First-principles data

- monoclinic Zn(IO₃)₂·H₂O(011) slab [#14]: r2SCAN ionisation energy 6.86 eV
- La2SeS2 [P-3m1], (0001) surface: r2SCAN+rVV10 ionisation energy 6.34 eV
- LuInO3 [R-3], (01-12) surface: r2SCAN ionisation energy 5.44 eV
- DyBrF2 [R-3m], (0001) surface: r2SCAN+rVV10 (remark: 4f levels left out) ionisation energy 7.94 eV